DFT results

We ran RPBE//r2SCAN+rVV10 on the etch step (*N)(*O)2SiF + HF(g) + NH3(g) → (*N)(*O)SiF2 + *OH + NH3(g) (HF breaking the Si-O back bond, with NH3 as the proton's relay) on amorphous Si2N2O with 1.7 NH2, 3.4 OH and 3.4 NH per nm² (at the Si that starts bonded to F at 1.59, O at 1.62, O at 1.62 and N at 1.70 Å, whose 1.62 Å bond breaks, 1.18 nm² cell) (remark: not checked against measurements; a proton is already shared or passed in the adsorbed state; one patch of a glass that a learned potential made; one site of one small amorphous model; the surface is metastable, as it has a lower form) and found that its simultaneous adsorption energy of both reactant molecules (below zero when bound) is -0.89 eV. We ran RPBE//r2SCAN+rVV10 on the etch step (*O)3Si(OH) + HF(g) + HF(g) → (*O)2SiF(OH) + *OH + HF(g) (HF breaking the Si-O back bond, with a second HF as the proton's relay) on a-SiO2 with 4.1 OH/nm² (Si site with initial Si–O bond lengths of 1.60, 1.63, 1.64 and 1.64 Å, cell area 1.45 nm²) (remark: not checked against measurements; one patch of a glass that a learned potential made; one site of one small amorphous model; the surface is metastable, as it has a lower form) and found that its joint adsorption energy of both molecules prior to reaction, with negative values for bound states is -0.70 eV. We ran rev-vdW-DF2//r2SCAN+rVV10 on the etch step (*N)2(*NH)Si(OH) + HF(g) + NH3(g) → (*N)(*NH)SiF(OH) + *NH + NH3(g) (HF breaking the Si-N back bond (to *N), with NH3 as the proton's relay) on β-Si3N4(0001) slab capped with 6.0 OH/nm² and 6.0 NH/nm² (computational cell spanning 1.50 nm² in the surface plane) (remark: not checked against measurements; a proton is already shared or passed in the adsorbed state; the surface is metastable, as it has a lower form) and found that its simultaneous adsorption energy of both reactant molecules (below zero when bound) is -1.50 eV. When the etch step *YF2 + *O + HF(g) + H2O(g) → *YF2-F + *O-H + H2O(g) (HF splitting its H-F bond over YF2 and O, with H2O as the proton's relay) on fluorinated bixbyite Y2O3(111), with 9.3 F per nm² (initial-state d(Y–O) = 2.20, 2.22, 2.28, 2.33 Å, d(Y–F) = 2.29, 2.38 Å, 1.94 nm² surface cell) is calculated with r2SCAN+rVV10 (remark: not checked against measurements; the surface has many forms, and lower ones may exist), the simultaneous adsorption energy of both reactant molecules (below zero when bound) is -1.37 eV, the energy of the separated products relative to the separated reactants is -1.62 eV, the final-state energy relative to the separated reactants (products still adsorbed) is -2.23 eV and the desorption energy E_des of the volatile product is 0.61 eV. When the etch step *Ga + *NH + HF(g) + H2O(g) → *Ga-F + *NH-H + H2O(g) (HF splitting its H-F bond over Ga and NH, with H2O as the proton's relay) on GaN(10-10) surface with one OH on every surface Ga atom and one H on every surface N atom (computational cell spanning 0.99 nm² in the surface plane) is calculated with rev-vdW-DF2//r2SCAN+rVV10 (remark: not checked against measurements), the simultaneous adsorption energy of both reactant molecules (below zero when bound) is -1.22 eV. When the etch step (*C)2Si(OH)2 + H2O(g) + H2O(g) → (*C)Si(OH)3 + *CH + H2O(g) (H2O breaking the Si-C back bond, with a second H2O as the proton's relay; once the site has reacted with 1 H2O) on 4H-SiC(0001), with one H on each top Si atom (0.98 nm² cell) is calculated with RPBE//r2SCAN+rVV10 (remark: not checked against measurements; on the hexagonally stacked one of this polytype's two terraces), the simultaneous adsorption energy of both reactant molecules (below zero when bound) is -0.43 eV, the energy of the separated products relative to the separated reactants is -0.04 eV, the final-state energy relative to the separated reactants (products still adsorbed) is -0.22 eV and the desorption energy E_des of the volatile product is 0.17 eV. We ran r2SCAN+rVV10 on the etch step (*Ge)Ge(OH)3 + H2O(g) + NH3(g) → *GeH + Ge(OH)4(g) + NH3(g) (H2O breaking the last Ge-Ge back bond, with NH3 as the proton's relay; once the site has reacted with 2 H2O) on H/Ge(100)-(2×1) with H-Ge-Ge-H dimers (computational cell spanning 1.28 nm² in the surface plane) (remark: not checked against measurements) and found that its simultaneous adsorption energy of both reactant molecules (below zero when bound) is -1.08 eV. When the etch step (*Si)2(*SiH)Si(NH2) + HF(g) + H2O(g) → (*Si)2SiF(NH2) + *SiH2 + H2O(g) (HF breaking the Si-Si dimer bond, with H2O as the proton's relay) on silicon (100)-(2×1) surface whose dimers each carry one NH2 and one H, with NH2 always on the same side of the row (computational cell spanning 1.18 nm² in the surface plane) is calculated with HSE06-D3(BJ)//r2SCAN+rVV10 (remark: not checked against measurements), the simultaneous adsorption energy of both reactant molecules (below zero when bound) is -1.33 eV. We ran RPBE//r2SCAN+rVV10 on the etch step (*Ge)2(*GeH)SiF + HF(g) + H2O(g) → (*Ge)(*GeH)SiF2 + *GeH + H2O(g) (HF breaking the Si-Ge back bond, with H2O as the proton's relay) on dimerized Si0.5Ge0.5(100)-(2×1) with all dimer atoms singly capped by hydrogen (site: Si, initial bonds: F 1.61 Å, Ge 2.38 Å, Ge 2.39 Å, Ge 2.45 Å, bond broken: 2.39 Å, cell area: 1.22 nm²) (remark: not checked against measurements; one random arrangement of the alloy) and found that its simultaneous adsorption energy of both reactant molecules (below zero when bound) is -0.07 eV, its energy of the separated products relative to the separated reactants is -0.35 eV, its final-state energy relative to the separated reactants (products still adsorbed) is -0.25 eV and its desorption energy E_des of the volatile product is -0.10 eV. We ran rev-vdW-DF2//r2SCAN+rVV10 on the etch step *Ta + *OH + HCl(g) + H2O(g) → *Ta-Cl + H2O(g) + H2O(g) (HCl turning OH into H2O, with H2O as the proton's relay) on a-Ta2O5 (4.7 OH/nm²) (one Ta whose initial Ta–O distances are 1.90, 1.90, 1.90, 2.04, 2.09, 2.10 Å, in a 1.27 nm² cell) (remark: not checked against measurements; one patch of a glass that a learned potential made; the surface is metastable, as it has a lower form) and found that its simultaneous adsorption energy of both reactant molecules (below zero when bound) is -1.13 eV, its energy of the separated products relative to the separated reactants is 0.70 eV, its E(separated products) − E(separated reactants) at the best site found is -0.41 eV and its final-state energy relative to the separated reactants (products still adsorbed) is -1.06 eV. When the etch step *TiF + *O + HF(g) + HF(g) → *TiF-F + *O-H + HF(g) (HF splitting its H-F bond over TiF and O, with a second HF as the proton's relay) on (001) face of fluorinated anatase TiO2 with a terminal F coverage of 4.7 per nm² (simulation cell with a 1.28 nm² cross-section parallel to the surface) is calculated with RPBE//r2SCAN+rVV10 (remark: not checked against measurements), the joint adsorption energy of both molecules prior to reaction, with negative values for bound states is -0.31 eV, the net reaction energy including product desorption, relative to the separated reactants is -0.31 eV, the E(adsorbed products) − E(separated reactants) is 0.01 eV and the desorption energy of the volatile product is -0.32 eV.